Calculated properties

thermal Rh ALD on Rh(111) (Rh(hfac)(CO)2/purge/HCOOH/purge), doses: 10 Pa for 2 s then 100 Pa for 10 s, with 5 s purges, hfac: hexafluoroacetylacetonate | a mean-field microkinetic model on optB88-vdW//rev-vdW-DF2 (worse than guessing on published processes) (remark: this model missed its lab check; the model has no sink for the precursor's carbon, so any that stays limits growth; self-limited growth, with solid C favoured; not yet steady) | net Rh atom uptake per ALD cycle at 300 °C 2.0 atoms/nm²